A neutral Ca vacancy in CaPbF4 (R-3m) (under -1% of biaxial strain in the (0001) plane ({111} on the underlying cubic axes), 24-atom cell, from the pure elements) was studied in PBEsol, where its ΔE_f equals 9.99 eV. Within PET-OMat-S+D3(BJ) (machine-learned potential), a neutral Zn vacancy (site 1 of 3) in CdHgZn3S5 (Cm) (30-atom cell, from the pure elements) is found to have a ΔE_f of 3.84 eV. A neutral Zn-site vacancy (site 3 of 3) in MgZn₃O₄ (Cm, #8) (-2.4% biaxial (112̄0) strain, 32-atom supercell, elemental reference states) was studied in LDA (remark: doubtful: it includes the strain energy of another functional's geometry), where its ΔE_f equals 6.45 eV. A neutral Y-on-La antisite in LaYAl₂O₆ (R32, #155) (40-atom cell, μ_i = μ_i(pure element)) was studied in MACE-MPA-0+D3(BJ) (machine-learned potential), where its ΔE_f equals 0.23 eV. Within r²SCAN, a neutral As-on-S antisite in Hf₃As₂S₃ (P6̄2m, #189) (24-atom cell, μ_i = μ_i(pure element)) is found to have a ΔE_f of 2.28 eV. Within PBEsol+D3(BJ), a neutral Ga-site vacancy in Ga₂InP₂As (Cm, #8) (30-atom cell, μ_i = μ_i(pure element)) (remark: doubtful: it includes the strain energy of another functional's geometry) is found to have a ΔE_f of 3.87 eV. Within MACE-MPA-0+D3(BJ) (machine-learned potential), a neutral O vacancy (next to 1 Ti and 1 Zr) in Pb2ZrTiO6 (Pmm2) (30-atom cell, from the pure elements) is found to have a ΔE_f of 5.00 eV. Within RPBE, a neutral F-site vacancy in fluorite strontium fluoride (Fm3̄m, #225) (in the fluorine-rich limit, using a cell of 24 atoms) (remark: doubtful: it includes the strain energy of another functional's geometry) is found to have a ΔE_f of 6.63 eV.